ordered Hg₀.₅Zn₀.₅S₀.₅Se₀.₅ (11-20) (space group R3m) (thickness t = 12.2 Å) was studied in MACE-MPA-0 (machine-learned potential), where its surface formation energy equals 0.22 J m⁻².